Simulation summary

Q: What does optB88-vdW//rev-vdW-DF2 give for CH2C(C)CH(ads) → CH2CC(ads) + CH(ads) on O-covered Ru(0001), initial O coverage 3.9 atoms nm⁻² (surface cell area 1.02 nm²) (remark: not checked against measurements)?
A: The reaction energy with each species adsorbed separately is -0.25 eV.

Q: What does rev-vdW-DF2 give for the fragmentation of adsorbed SiFCH3 into CH3 and SiF adspecies on Si-terminated TiSi2(111), Strukturbericht C54 (remark: not checked against measurements)?
A: The reaction energy with each species adsorbed separately is 0.49 eV.

Q: What does rev-vdW-DF2 give for cyclo[CH(O)CHCHCHCH]* → C5H5* + O* on the W(110) surface (remark: not checked against measurements)?
A: The reaction energy with each species adsorbed separately is -1.51 eV.

Q: What does optB88-vdW//r2SCAN+rVV10 give for the reaction Cl* + SiHCl3 → H* + SiCl4 on Cl-terminated Si(100)-(2×1), one Cl per surface dimer atom (1.18 nm² supercell) (remark: not checked against measurements)?
A: The energy of the adsorbed products relative to the separated reactants is -0.37 eV, the E(separated products) − E(separated reactants) is 0.07 eV and the gaseous product desorption energy is 0.44 eV.